Simulation summary

| Crystal | System | Functional | Remark | Result |
|---|---|---|---|---|
| gas-phase reaction LaH3 + H2O → LaH2(OH) + H2 | - | ωB97M-V//PBE0-D3(BJ) | not checked against measurements | reaction enthalpy change, ΔH_rxn (298 K) -185.8 kJ/mol; free energy change ΔG for the reaction at 298 K, 1 bar -183 kJ/mol; free energy change ΔG for the reaction at 500 K, 1 bar -182 kJ/mol; free energy change ΔG for the reaction at 700 K, 1 bar -182 kJ/mol |
| the gas-phase reaction Si(CH3)3(OCH(CH2N(CH3)2)(CH3)) → CH3N(CH3)CH2CHCH2 + Si(CH3)3(OH) | - | r2SCAN+rVV10//PBE0-D3(BJ) | not checked against measurements | molar enthalpy of reaction at 298 K 70.5 kJ/mol |
| the gas-phase reaction cod → cyclo[CCCH2CH2CHCHCH2CH2] + H2 | cod: 1,5-cyclooctadiene | ωB97M-V//PBE0-D3(BJ) | not checked against measurements | molar enthalpy of reaction at 298 K 201.4 kJ/mol |
| gas-phase ligand exchange Al(CH3CH(CH3)O)(CH3)2 + SiH2Cl2 → Al(CH3CH(CH3)O)(CH3)Cl + SiH2ClCH3 | - | ωB97M-V//ωB97X-D3(BJ) | not checked against measurements | enthalpy change from reactants to products at 298 K -79.9 kJ/mol; Gibbs free energy of reaction at 100 °C and 1 bar -73.4 kJ/mol; Gibbs free energy of reaction at 200 °C and 1 bar -72.0 kJ/mol; Gibbs free energy of reaction at 300 °C and 1 bar -70.7 kJ/mol; Gibbs free energy of reaction at 400 °C and 1 bar -69.3 kJ/mol |
| gas-phase abstraction Ir(MeCp)(chd) + OH → Ir(cyclo[C(CH2)CHCHCHCH])(chd) + H2O | chd: 1,3-cyclohexadiene | r2SCAN-D4//ωB97X-D3(BJ) | the same calculation in ωB97M-V missed its lab check on transition metals' reaction enthalpies | enthalpy change from reactants to products at 298 K -116.2 kJ/mol |
| the gas-phase reaction CrO2Cl2 + HF → CrO2FCl + HCl | - | r2SCAN-D4//PBE0-D3(BJ) | not checked against measurements | reaction enthalpy change, ΔH_rxn (298 K) 1.0 kJ/mol |
| gas-phase reaction MoOCl4 + Si(CH3)(OSiH3)3 → MoO(CH3)Cl3 + SiCl(OSiH3)3 | second reactant: a molecular model of a methyl; surface modeled: a low-k organosilicate | PW6B95-D3(BJ)//ωB97X-D3(BJ) | not checked against measurements | enthalpy change from reactants to products at 298 K 1.7 kJ/mol |
| the gas-phase reaction Ni(iPr-dad)2 → Ni(CH3CH(CH3)NCHCHNCHCH3)(iPr-dad) + CH3 | iPr-dad: 1,4-diisopropyl-1,4-diazabutadiene | optB88-vdW//PBE0-D3(BJ) | not checked against measurements; a ground state's spin is unsure | molar enthalpy of reaction at 298 K 230.4 kJ/mol |
| gas-phase reaction Si(NEt2)4 + H2S → Si(NEt2)3(SH) + HNEt2 | - | PBE0-D3(BJ) | not checked against measurements | reaction enthalpy change, ΔH_rxn (298 K) -15.1 kJ/mol; ΔS(298 K, 1 bar) for the reaction 69 J/(mol K) |
| the gas-phase reaction Ge(NiPr2)4 → Ge(NHiPr)(NiPr2)3 + propene | - | ωB97M(2)//PBE0-D3(BJ) | not checked against measurements | reaction enthalpy change, ΔH_rxn (298 K) 17.4 kJ/mol |
| gas-phase abstraction Cu(iPr-amd) + OH → Cu(CH3CH(CH3)NC(CH2)NCH(CH3)CH3) + H2O | iPr-amd: N,N'-diisopropylacetamidinate | PW6B95-D3(BJ)//ωB97X-D3(BJ) | the same calculation in ωB97M-V missed its lab check on transition metals' reaction enthalpies | enthalpy change from reactants to products at 298 K -88.6 kJ/mol |
| gas-phase reaction S(OiPr)2 → S(OH)(OiPr) + propene | - | r2SCAN-D4//PBE0-D3(BJ) | not checked against measurements | reaction enthalpy change, ΔH_rxn (298 K) 81.0 kJ/mol |
| gas-phase reaction Al(CH3CH(CH2)CH3)2(iPr-amd) → AlH(CH3CH(CH2)CH3)(iPr-amd) + CH3C(CH2)CH3 | iPr-amd: N,N'-diisopropylacetamidinate | rev-vdW-DF2//PBE0-D3(BJ) | the same calculation in ωB97M-V missed its lab check | molar enthalpy of reaction at 298 K 95.1 kJ/mol |
| reaction of WF6 with HI to form WF5I and HF in the gas phase | - | ωB97M-V//ωB97X-D3(BJ) | this method missed its lab check on transition metals' reaction enthalpies | enthalpy change from reactants to products at 298 K 69.9 kJ/mol; Gibbs free energy of reaction at 100 °C and 1 bar 65.5 kJ/mol; Gibbs free energy of reaction at 200 °C and 1 bar 64.5 kJ/mol; Gibbs free energy of reaction at 300 °C and 1 bar 63.6 kJ/mol; Gibbs free energy of reaction at 400 °C and 1 bar 62.6 kJ/mol |
| gas-phase reaction V(O)Et3 → V(O)HEt2 + C2H4 | - | ωB97M(2)//PBE0-D3(BJ) | not checked against measurements | reaction enthalpy change, ΔH_rxn (298 K) 106.8 kJ/mol |
| reaction of RhCl(CO)2 with HI to form RhI(CO)2 and HCl in the gas phase | - | CCSD(T)//ωB97X-D3(BJ) | the same calculation in ωB97M-V missed its lab check on transition metals' reaction enthalpies | enthalpy change from reactants to products at 298 K -35.4 kJ/mol |
| gas-phase reaction SnBr4 + H2S → SnBr3(SH) + HBr | - | CCSD(T)//PBE0-D3(BJ) | not checked against measurements | reaction enthalpy change, ΔH_rxn (298 K) 33.4 kJ/mol |
| gas-phase protolysis MnCp2 + N2H4 → Mn(NH2NH)Cp + CpH | - | PBE0-D3(BJ)//ωB97X-D3(BJ) | the same calculation in ωB97M-V missed its lab check on transition metals' reaction enthalpies; a ground state's spin is unsure | enthalpy change from reactants to products at 298 K 80.3 kJ/mol |
| gas-phase ligand-exchange reaction TiBr4 + AlH(CH3)2 → TiHBr3 + Al(CH3)2Br | - | PW6B95-D3(BJ)//ωB97X-D3(BJ) | not checked against measurements | enthalpy change from reactants to products at 298 K 6.7 kJ/mol |
| gas-phase reaction W(OtBu)6 → W(OH)(OtBu)5 + Me2C=CH2 | - | ωB97M(2)//PBE0-D3(BJ) | not checked against measurements | reaction enthalpy change, ΔH_rxn (298 K) 61.0 kJ/mol |
| gas-phase reaction MoF4 → MoF3 + F | - | ωB97M(2)//PBE0-D3(BJ) | - | molar enthalpy of reaction at 298 K 437.8 kJ/mol |
| gas-phase reaction SiF3(OtBu) → SiF3(OH) + Me2C=CH2 | - | CCSD(T)//PBE0-D3(BJ) | not checked against measurements | reaction enthalpy change, ΔH_rxn (298 K) 62.2 kJ/mol |
| the gas-phase reaction Ir(iPr-amd)3 + H2O → Ir(OH)(iPr-amd)2 + HiPr-amd | iPr-amd: N,N'-diisopropylacetamidinato | r2SCAN-D4//PBE0-D3(BJ) | not checked against measurements | reaction enthalpy change, ΔH_rxn (298 K) 97.2 kJ/mol |
| gas-phase reaction Ir(C5Me5)(C2H4)2 + H2 → IrH(C2H4)2 + C5Me5H | - | PBE0-D3(BJ) | not checked against measurements | reaction enthalpy change, ΔH_rxn (298 K) 202.9 kJ/mol; ΔS(298 K, 1 bar) for the reaction 84 J/(mol K) |